{"compound": "amorphous HfO₂ bearing 6.7 fluorine atoms per square nanometer", "system": "C atom (bonded to 3 H and C; 0.5 Å above the adsorbate-free surface's top heavy atom) of intact adsorbed AlEt3, coverage 0.84 per nm²", "method": "PBEsol ΔSCF on r2SCAN+rVV10 geometries", "remark": "not checked against measurements; one small patch, and a learned potential made the glass; the surface is metastable, as it has a lower form", "core-level C 1s binding-energy shift (relative to C bonded to 3 H and C in gaseous AlEt3) [eV]": -0.95}